| Crystal | Symmetry | System | Theory | Remark | Isotropic ²⁹Si hyperfine coupling a [MHz] | Axial ²⁹Si hyperfine coupling b (A∥ = a + 2b) [MHz] |
|---|---|---|---|---|---|---|
| diamond cubic Si | Fd-3m | Pt on Si's site next to interstitial Li, charge -1, spin 1, about Cs symmetry, nucleus: Si with 1 Pt at 2.33 Å, 3 Si at 2.34 to 2.35 Å and 1 Li at 2.63 Å, 2.33 Å from the atom with the most spin | PBEsol on HSE06 geometries | the ground state is unsure; sensitive to the k-mesh; rough, as it's sensitive to the k-mesh; the isotropic part lacks core polarization | 0.71 | -3.84 |